Crystal	Case	Theory	Remark	Surface stress f along the 8.81 Å cell axis (f > 0 for tension) [N/m]	Transverse surface stress (90° to the 8.81 Å cell axis, tensile > 0) [N/m]	Absolute value of the shear surface stress τxy with x parallel to the 8.81 Å lattice vector [N/m]
a free-standing (101) film of 6 cation layers cut from rutile (P42/mnm) GeO2	2×1 cell, with 2 NH3 taken up on each face per 46 Å² cell	r2SCAN+rVV10	not checked against measurements	0.84	1.20	0.01